Crystal & Space group & Theory & Result \\
\hline
monoclinic CaBiS$_2$I & C2/m, monoclinic & DFT (r2SCAN) & r2SCAN high-frequency relative permittivity 6.32 \\
orthorhombic calcium palladium germanide Ca$_2$Pd$_3$Ge$_4$ & Cmcm, orthorhombic & a learned potential, quasi-harmonic to first order, on a structure that the potential relaxed and DFT didn't & average linear thermal expansion coefficient at 300 K (machine-learning potential) 14.6 ppm/°C; average Grüneisen parameter at 300 K from a machine-learning potential 1.82; constant-volume temperature derivative of pressure at 300 K from a machine-learned force field 3.77 MPa/K; linear thermal expansion coefficient along the a axis at 300 K from a machine-learning potential 26.8 ppm/°C; α$_b$ (300 K, MLIP) -9.7 ppm/°C; α$_c$ (300 K, MLIP) 26.6 ppm/°C \\
cubic Be(CN)$_2$ & P$\bar{4}$3m, cubic & hybrid DFT (HSE06) & calculated bandgap energy 7.83 eV \\
orthorhombic lanthanum palladium hydride LaPdH$_4$ & Cmcm, orthorhombic & PBEsol, from the Fermi surface & mean plasma energy ħω_p 3.64 eV \\